DFT results

* GaAl2P2Sb [I-4m2]: WC (remark: doubtful) orientationally averaged effective hole mass (harmonic average) 0.224 m₀
* K3OI [Pm-3m], pressurized to 6 GPa: r2SCAN orientationally averaged effective hole mass (harmonic average) 1.198 m₀
* zinc-blende CdSe [F-43m], under uniaxial strain of -1.6% in the [001] direction: PW91 orientationally averaged effective hole mass (harmonic average) 0.131 m₀, E_strain 0.631 meV/atom, σ_uniaxial (tensile > 0) -0.372 GPa; vs measured: unstrained CdSe (P63mc): hole mass 0.6 m_e
* Al2GaN3 [I4/mmm]: PBEsol orientationally averaged effective hole mass (harmonic average) 0.723 m₀
* defect chalcopyrite HgGa2Te4: r2SCAN orientationally averaged effective hole mass (harmonic average) 0.200 m₀
* ScGa2AlN4 [P-4m2]: PBEsol orientationally averaged effective hole mass (harmonic average) 0.900 m₀, shear modulus (VRH average) 70.41 GPa, Young's modulus (Voigt–Reuss–Hill average) 186.5 GPa, elastic stiffness constant C11 329.9 GPa, elastic stiffness constant C12 59.27 GPa
* Li2CN2 [I4/mmm], biaxially strained by +1.5% in the (001) plane: PBEsol orientationally averaged effective hole mass (harmonic average) 1.121 m₀, shear modulus (VRH average) 15.20 GPa, Young's modulus (Voigt–Reuss–Hill average) 41.26 GPa, elastic stiffness constant C11 60.79 GPa, elastic stiffness constant C12 28.21 GPa
* β-SiC, biaxially strained by +1% in the (001) plane: GFN1-xTB (tight binding) orientationally averaged effective hole mass (harmonic average) 0.733 m₀, E_strain 2.432 meV/atom, mean in-plane stress (negative in compression) 3.415 GPa; vs measured: unstrained SiC (3C, F-43m): hole mass 0.45 m_e
* wurtzite ZnSe [P63mc]: MS2 orientationally averaged effective hole mass (harmonic average) 0.315 m₀; vs measured: ZnSe (zincblende, F-43m): hole mass 0.6 m_e (300 K)
* antifluorite Rb2Se: PBEsol+SOC orientationally averaged effective hole mass (harmonic average) 2.429 m₀
* zinc-blende InP [F-43m], at 4 GPa: rSCAN orientationally averaged effective hole mass (harmonic average) 0.189 m₀; vs measured: InP (F-43m) at ambient pressure: hole mass 0.64 m_e (weighted average)
* NaInSe2 [R-3m], keeping the NaInS2 lattice: optB88-vdW orientationally averaged effective hole mass (harmonic average) 0.620 m₀
* wurtzite BP [P63mc], +2.4% biaxial strain in the (11-20) plane, other dimensions held: PBE orientationally averaged effective hole mass (harmonic average) 0.362 m₀
* CaBe2As2 [P-3m1]: r²SCAN+D3(BJ) orientationally averaged effective hole mass (harmonic average) 0.230 m₀
* ordered Mg0.5Zn0.5Se [P3m1], biaxially strained by -1% in the (0001) plane: PBEsol orientationally averaged effective hole mass (harmonic average) 0.340 m₀, E_strain 1.607 meV/atom, mean in-plane stress (negative in compression) -1.006 GPa
* cubic GaP: PBE orientationally averaged effective hole mass (harmonic average) 0.213 m₀; vs measured: hole mass 0.6 m_e (single value)